Calculated properties

| Compound | Symmetry | System | Theory | Remark | Result | observed |
|---|---|---|---|---|---|---|
| In4PAs2Sb | R3m | point defect Si_Sb, site fraction 1/4 | MACE-MPA-0 (machine-learned potential) | - | substitutional energy 0.7 eV | - |
| Zr2CN | R-3m | point defect B_C, site fraction 1/7 | PBEsol | - | cell length a 3.272 Å; unit-cell parameter c 16.04 Å; average distance from the dopant site to its 6 nearest neighbors 2.337 Å; atomic volume change ΔΩ/Ω0 0.813 % | - |
| AlGa2Sb3(11-20) surface | P3m1 | 4.3 Å slab | SevenNet-0+D3(BJ) (machine-learned potential) | - | E_surf 0.5 J m⁻² | - |
| 1T-HfS2 | - | 2D slab, 2 monolayers | LDA | - | hole effective mass (harmonic mean over directions) 0.240 m0 | - |
| SnSi2Ge3 | I-4m2 | (100) surface, 4.1 Å film, hydrogen-capped | PBE | - | E_vac − E_VBM 4.7 eV | - |
| ordered GaSe0.5S0.5 | - | point defect V_Ga[0] (next to 1 Ga and 3 Se) in a sheet, 36-atom supercell | PBE | - | largest atomic spin magnetic moment 0.137 μ_B | - |
| MoW6Ta | R-3m | point defect V_Mo[0], 32-atom supercell | BLYP | - | mean density of states in a window of roughly ±0.4 eV centred on EF 0.539 states/eV per atom | - |
| SnPbSTe(11-20) surface | R3m | 8.8 Å slab | PBE | - | E_surf 0.2 J m⁻² | - |
| rutile SnO2(001) surface | - | 6.4 Å slab | vdW-DF-cx | - | EA 6.3 eV | SnO2 (P42/mnm): electron affinity = 4.5 eV |
| TiSn2S3Se3 | R3 | - | PBE+D3(BJ) | - | formation energy -0.6 eV atom⁻¹ | - |
| BiSbSe2Te | - | neutral Sb vacancy in a sheet, 20-atom cell, from the pure elements | PBE | doubtful: it includes the strain energy of another functional's geometry | E_form 2.2 eV | - |
| NbMoAs2 | Imm2 | (100) surface, 6.7 Å film | LDA | - | E_surf 2.3 J m⁻² | - |